At the r2SCAN+U level, SrCo2V2O8 (space group I41cd) shows a vibrational free energy at 50 K of 68 meV atom⁻¹, a vibrational free energy at 100 K of 67 meV atom⁻¹, a vibrational free energy at 200 K of 57 meV atom⁻¹, a vibrational free energy at 298 K of 39 meV atom⁻¹, a vibrational free energy at 600 K of -50 meV atom⁻¹ and a vibrational free energy at 1000 K of -223 meV atom⁻¹.

At the DFT-r2SCAN level, CuMnCr4S8 (space group F-43m) shows a vibrational free energy at 50 K of 44 meV atom⁻¹, a vibrational free energy at 100 K of 42 meV atom⁻¹, a vibrational free energy at 200 K of 30 meV atom⁻¹, a vibrational free energy at 298 K of 8 meV atom⁻¹, a vibrational free energy at 600 K of -99 meV atom⁻¹ and a vibrational free energy at 1000 K of -299 meV atom⁻¹.

According to DFT-r2SCAN, CaAsP (space group Pm) has a vibrational free energy at 50 K of 35 meV atom⁻¹, a vibrational free energy at 100 K of 31 meV atom⁻¹, a vibrational free energy at 200 K of 15 meV atom⁻¹, a vibrational free energy at 298 K of -13 meV atom⁻¹, a vibrational free energy at 600 K of -139 meV atom⁻¹ and a vibrational free energy at 1000 K of -365 meV atom⁻¹.

At the DFT-r2SCAN level, KGa(SeO4)2 (space group C2/m) shows a vibrational free energy at 50 K of 72 meV atom⁻¹, a vibrational free energy at 100 K of 70 meV atom⁻¹, a vibrational free energy at 200 K of 59 meV atom⁻¹, a vibrational free energy at 298 K of 40 meV atom⁻¹, a vibrational free energy at 600 K of -51 meV atom⁻¹ and a vibrational free energy at 1000 K of -226 meV atom⁻¹.

According to DFT-r2SCAN, KHSeO3 (space group P-1) has a vibrational free energy at 50 K of 98 meV atom⁻¹, a vibrational free energy at 100 K of 95 meV atom⁻¹, a vibrational free energy at 200 K of 82 meV atom⁻¹, a vibrational free energy at 298 K of 61 meV atom⁻¹, a vibrational free energy at 600 K of -36 meV atom⁻¹ and a vibrational free energy at 1000 K of -215 meV atom⁻¹.

At the r2SCAN+U level, MnGa2TeO8 (space group Cmmm) shows a vibrational free energy at 50 K of 77 meV atom⁻¹, a vibrational free energy at 100 K of 77 meV atom⁻¹, a vibrational free energy at 200 K of 70 meV atom⁻¹, a vibrational free energy at 298 K of 58 meV atom⁻¹, a vibrational free energy at 600 K of -15 meV atom⁻¹ and a vibrational free energy at 1000 K of -165 meV atom⁻¹.

At the DFT-r2SCAN level, Bi2O2Te (space group I4/mmm) shows a vibrational free energy at 50 K of 32 meV atom⁻¹, a vibrational free energy at 100 K of 26 meV atom⁻¹, a vibrational free energy at 200 K of 2 meV atom⁻¹, a vibrational free energy at 298 K of -32 meV atom⁻¹, a vibrational free energy at 600 K of -178 meV atom⁻¹ and a vibrational free energy at 1000 K of -431 meV atom⁻¹.

At the r2SCAN+U level, Ba3Fe2PtO9 (space group P63mc) shows a vibrational free energy at 50 K of 53 meV atom⁻¹, a vibrational free energy at 100 K of 51 meV atom⁻¹, a vibrational free energy at 200 K of 39 meV atom⁻¹, a vibrational free energy at 298 K of 19 meV atom⁻¹, a vibrational free energy at 600 K of -82 meV atom⁻¹ and a vibrational free energy at 1000 K of -273 meV atom⁻¹.

According to r2SCAN+rVV10, AgCuIn2Se4 (space group I-4) has a vibrational free energy at 50 K of 23 meV atom⁻¹, a vibrational free energy at 100 K of 16 meV atom⁻¹, a vibrational free energy at 200 K of -11 meV atom⁻¹, a vibrational free energy at 298 K of -49 meV atom⁻¹, a vibrational free energy at 600 K of -209 meV atom⁻¹ and a vibrational free energy at 1000 K of -481 meV atom⁻¹.

At the DFT-r2SCAN level, Zr6CoGa2 (space group P-62m) shows a vibrational free energy at 50 K of 26 meV atom⁻¹, a vibrational free energy at 100 K of 22 meV atom⁻¹, a vibrational free energy at 200 K of 1 meV atom⁻¹, a vibrational free energy at 298 K of -31 meV atom⁻¹, a vibrational free energy at 600 K of -173 meV atom⁻¹ and a vibrational free energy at 1000 K of -421 meV atom⁻¹.

At the r2SCAN+rVV10 level, Ca3Mg2Cu2Sb4 (space group P-3m1) shows a vibrational free energy at 50 K of 27 meV atom⁻¹, a vibrational free energy at 100 K of 22 meV atom⁻¹, a vibrational free energy at 200 K of 0.0 meV atom⁻¹, a vibrational free energy at 298 K of -34 meV atom⁻¹, a vibrational free energy at 600 K of -179 meV atom⁻¹ and a vibrational free energy at 1000 K of -431 meV atom⁻¹.

At the DFT-r2SCAN level, TlVO2(SO4)·3H2O (space group P21) shows a vibrational free energy at 50 K of 157 meV atom⁻¹, a vibrational free energy at 100 K of 155 meV atom⁻¹, a vibrational free energy at 200 K of 146 meV atom⁻¹, a vibrational free energy at 298 K of 131 meV atom⁻¹, a vibrational free energy at 600 K of 58 meV atom⁻¹ and a vibrational free energy at 1000 K of -83 meV atom⁻¹.

At the r2SCAN+U level, MnZrSnO6 (space group P42nm) shows a vibrational free energy at 50 K of 72 meV atom⁻¹, a vibrational free energy at 100 K of 71 meV atom⁻¹, a vibrational free energy at 200 K of 63 meV atom⁻¹, a vibrational free energy at 298 K of 50 meV atom⁻¹, a vibrational free energy at 600 K of -28 meV atom⁻¹ and a vibrational free energy at 1000 K of -186 meV atom⁻¹.

At the r2SCAN+U level, SrFeIrO6 (space group P312) shows a vibrational free energy at 50 K of 64 meV atom⁻¹, a vibrational free energy at 100 K of 62 meV atom⁻¹, a vibrational free energy at 200 K of 52 meV atom⁻¹, a vibrational free energy at 298 K of 33 meV atom⁻¹, a vibrational free energy at 600 K of -58 meV atom⁻¹ and a vibrational free energy at 1000 K of -235 meV atom⁻¹.

At the DFT-r2SCAN level, KAgP2O6 (space group P21/c) shows a vibrational free energy at 50 K of 83 meV atom⁻¹, a vibrational free energy at 100 K of 80 meV atom⁻¹, a vibrational free energy at 200 K of 68 meV atom⁻¹, a vibrational free energy at 298 K of 48 meV atom⁻¹, a vibrational free energy at 600 K of -45 meV atom⁻¹ and a vibrational free energy at 1000 K of -220 meV atom⁻¹.

According to r2SCAN+U, Mg4MnO5 (space group C2/m) has a vibrational free energy at 50 K of 69 meV atom⁻¹, a vibrational free energy at 100 K of 68 meV atom⁻¹, a vibrational free energy at 200 K of 63 meV atom⁻¹, a vibrational free energy at 298 K of 51 meV atom⁻¹, a vibrational free energy at 600 K of -23 meV atom⁻¹ and a vibrational free energy at 1000 K of -176 meV atom⁻¹.